Simulation summary

crystal & case & functional & remark & distance from Hf to its nearest bonded O neighbour [angstrom] & longest Hf-O bond distance [angstrom] & Hf–F bond length to the adsorbate [angstrom] \\
\hline
non-crystalline HfO$_2$ carrying 6.7 OH per nm² of surface & surface Hf atom (bonded to 6 O, and to F of the adsorbate; 3.3 Å below the adsorbate-free surface's top heavy atom) beside intact adsorbed SF4, coverage 0.84 per nm² & r²SCAN+rVV10 & one small patch, and a learned potential made the glass & 2.00 & 2.28 & 2.34 \\